Computed values

Cl adlayer on the Rh(100) surface, simulation cell of 1.16 nm² in the surface plane | optB88-vdW//rev-vdW-DF2 | E_form per adsorbate (mean, 0.9 nm⁻², Cl2(g) reference): -2.39 eV | E_form per adsorbate (mean, 3.4 nm⁻², Cl2(g) reference): -2.35 eV | E_form per adsorbate (mean, 5.2 nm⁻², Cl2(g) reference): -2.26 eV | E_form per adsorbate (mean, 6.9 nm⁻², Cl2(g) reference): -2.17 eV | E_form per adsorbate (mean, 7.7 nm⁻², Cl2(g) reference): -2.05 eV | E_form per adsorbate (mean, 8.6 nm⁻², Cl2(g) reference): -1.94 eV
CH3O* on Al/Cu-terminated η2-CuAl(001) (b < c < a), simulation cell of 1.23 nm² in the surface plane | optB88-vdW//rev-vdW-DF2 (remark: not checked against measurements; the surface itself rearranges) | adlayer energy of formation normalized per adsorbate, 4.1 adsorbates per nm², reference gases CH4, H2O and H2: -0.56 eV | adlayer energy of formation normalized per adsorbate, 5.7 adsorbates per nm², reference gases CH4, H2O and H2: -0.51 eV
adlayer of acac on Al/Cu-terminated θ-CuAl2(101), 1.88 nm² cell, acac: acetylacetonate | RPBE//rev-vdW-DF2 (remark: not checked against measurements) | adlayer energy of formation normalized per adsorbate, 0.5 adsorbates per nm², reference gases CH4, H2O and H2: 5.13 eV | adlayer energy of formation normalized per adsorbate, 1.1 adsorbates per nm², reference gases CH4, H2O and H2: 5.22 eV | adlayer energy of formation normalized per adsorbate, 1.6 adsorbates per nm², reference gases CH4, H2O and H2: 5.27 eV | adlayer energy of formation normalized per adsorbate, 2.1 adsorbates per nm², reference gases CH4, H2O and H2: 5.32 eV | adlayer energy of formation normalized per adsorbate, 3.2 adsorbates per nm², reference gases CH4, H2O and H2: 5.91 eV